First-principles data

At the r2SCAN meta-GGA level, Mg3WN4 (C2/m) shows a mean electron mass of 1.25 electron masses.
According to r2SCAN meta-GGA, β-SnSe (Cmcm) (+3% (001) biaxial strain) (remark: doubtful: the gap is so narrow that the bands may be inverted) has a mean electron mass of 0.22 electron masses.
According to r2SCAN meta-GGA, SrTa2O6 (P4/mmm) (remark: doubtful) has a mean electron mass of 0.43 electron masses.
At the MS-PBEl level, Cu3BrI2 (Imm2) shows a mean electron mass of 0.17 electron masses.
According to TM, CS2 (P42/mnm) (remark: doubtful) has a mean electron mass of 1.46 electron masses.
According to r2SCAN meta-GGA, ordered Zn0.4Cd0.6Se0.1S0.1Te0.8 (P1) (ε_biax = +1% in the (001) plane, all other strains zero) has a mean electron mass of 0.10 electron masses.
According to DFT-LDA, Zn2Hf2GeO8 (C2/m) has a mean electron mass of 0.41 electron masses.
At the r2SCAN meta-GGA level, Na2LaReN4 (I-4) shows a mean electron mass of 0.89 electron masses.